When Pb3SiGe2Sn2 (Fmm2) is calculated with PW91, the computed E_gap is 0.00 eV.
When an isolated sheet of BiSbS₂I₂ (Pmc2₁) (2L) is calculated with PBE+D3(BJ), the energy of cleavage is 0.60 J m-2.
When an isolated sheet of Mo₂SSe₂Te (P2₁/m) (1-layer-thick film) is calculated with LDA (remark: doubtful), the conduction band minimum below the vacuum level is 4.03 eV.
We ran revTPSS on a thin (110)-oriented layer of barium telluride (BaTe) (thickness of about 10 Å, with substitution of the outermost Ba by Pb) and found that its valence band maximum below the vacuum level is 5.33 eV.
When CdZn₃Mg₂SSe₅ (P3m1) is calculated with PBE+D3(BJ), the harmonic mean of the directional hole effective masses is 0.433 m_0.
We ran PBE+D3(BJ) on Pb replacing Sb in SbI₄ (Imma) (sublattice concentration 1/6) and found that its N(E) within ~0.4 eV of E_F is 0.652 states/eV per atom.
We ran PBEsol on the (001) surface of TiAu2 (I4/mmm) (8.5 Å film) and found that its average nearest-neighbor distance is 2.774 angstrom, its height difference between the highest and lowest nuclei in the film is 7.021 angstrom and its shortest interatomic distance is 2.766 angstrom.
We ran LAK on rock-salt strontium oxide (001) (13.0 Å thick film) (remark: doubtful: it includes the strain energy of another functional's geometry) and found that its specific surface energy is 0.65 J m-2.
When Na substituting for Li in LiC (Immm) (1 in 16) is calculated with PBE (remark: doubtful: it includes the strain energy of another functional's geometry), the substitutional energy is 0.81 eV.
We ran PBE on AgCuNiSn (F-43m) and found that its stiffness matrix element C44 is 58.23 GPa.
We ran optB88-vdW on Zn₉Hg₉PS₁₇ (P31m) and found that its computed energy gap between occupied and unoccupied states is 0.000 eV.
We ran r²SCAN on the (11-20) surface of PtCoO2 (R-3m) (8.4 Å film) (remark: doubtful: it includes the strain energy of another functional's geometry) and found that its specific surface energy is 2.03 J m-2.
When a thin (100)-oriented layer of titanium monosilicide (TiSi) (thickness of about 11 Å, with substitution of the outermost Ti by Zr) is calculated with PBEsol (remark: doubtful), the N(E) within ~0.2 eV of E_F is 0.591 states/eV per atom.
When an isolated sheet of Sn₂S₃Se (P2₁/m) (1-layer-thick film) is calculated with LDA, the computed direct gap E_g,dir is 1.036 eV.
When Sb replacing Zn in ZnCdSeTe (R3m) (sublattice concentration 1/7) is calculated with LDA (remark: doubtful: the moment doesn't fit the electron count, so bands are partly filled on this k-mesh), the computed widest DOS gap near the Fermi level E_F is 0.399 eV and the computed energy gap between occupied and unoccupied states is 0.000 eV.
When Zn replacing Al in In₃AlN₄ (P4̄3m) (sublattice concentration 1/4) is calculated with rVV10, the computed widest DOS gap near the Fermi level E_F is 0.237 eV and the computed energy gap between occupied and unoccupied states is 0.000 eV.
We ran PBEsol on a neutral vacant Ge site (next to 3 Ge and 1 Si) in Ge₅SiC₂ (P3m1) (32 atoms/cell) and found that its N(E) within ~0.4 eV of E_F is 0.157 states/eV per atom.
We ran BLYP+D3(BJ) on GaInSe₂ (R3m) and found that its volume per atom is 27.1 Å³ per atom.
We ran PBEsol+D3 on tetragonal calcium carbide (110) (16.2 Å thick film) (remark: doubtful: it includes the strain energy of another functional's geometry) and found that its specific surface energy is 0.57 J m-2.
We ran SevenNet-0 (machine-learned potential) on InAlSc₃N₅ (Cm) and found that its highest zone-center phonon frequency of the computed cell is 590.4 cm^-1 and its Sc₃In₂N₅–Sc₃Al₂N₅ mixing energy (C2/m endmembers as reference) is 15.62 meV per atom.
We ran PBE on Sn replacing W (site 1 of 2) in W₂VN₃ (Amm2) (10% Sn-doped) and found that its N(E) within ~0.4 eV of E_F is 0.481 states/eV per atom.
We ran PBEsol on rock-salt zirconium nitride (001) (9.1 Å thick film) and found that its work function Φ is 2.19 eV. Experiment gives ZrN (Fm-3m) a work function of 3.9 eV.
We ran RPBE on Hf2TaWC3 (R3m) and found that its N(E) within ~0.4 eV of E_F is 0.458 states/eV per atom.
We ran r²SCAN+rVV10 on neutral Te on the Hf site in MoHfSe₃Te (P3m1) (24 atoms/cell) and found that its N(E) within ~0.4 eV of E_F is 0.267 states/eV per atom.
When a neutral vacant Tl site in thallium bismuth sulfide (TlBiS₂) (R3̄m) (28 atoms/cell) is calculated with SCAN, the computed widest DOS gap near the Fermi level E_F is 0.628 eV and the computed energy gap between occupied and unoccupied states is 0.000 eV. When undoped TlBiS2 (R-3m) is measured, the band gap is 0.4 eV.
We ran PBE on SnGeSSe (Pmc21) and found that its harmonic mean of the directional hole effective masses is 0.325 m_0.
When FeMn₂Ge (Ama2) is calculated with PBE, the a-axis length is 4.173 angstrom, the unit-cell edge length b is 8.953 angstrom, the cell parameter along the c axis is 5.140 angstrom, the ρ_calc is 8.245 g cm⁻³, the average nearest-neighbor distance is 2.500 angstrom and the shortest interatomic distance is 2.475 angstrom.
When lithium thiogallate (LiGaS₂) (P3̄m1) is calculated with rSCAN, the harmonic mean of the directional hole effective masses is 0.537 m_0.
When w-boron nitride (101̄0) (13.2 Å thick film) is calculated with PBE, the valence band maximum below the vacuum level is 6.44 eV.
When a neutral vacant N site (site 6 of 6) in InAlGa₂Y₂N₆ (P1) (36 atoms/cell) is calculated with PBE, the average outward displacement of the defect's nearest neighbors is -0.024 angstrom and the maximum displacement of a host atom from its unrelaxed position is 0.279 angstrom.
When chalcopyrite AGSe (I4̄2d) is calculated with PBEsol, the ΔE_f is -0.41 eV/atom. Measurements on it find a formation enthalpy of -239.4 kJ/mol, or -0.6203 eV/atom (298 K, EMF).
We ran SevenNet-0 (machine-learned potential) on InSc₂N₃ (I4/mmm) and found that its volume per atom is 12.0 Å³ per atom.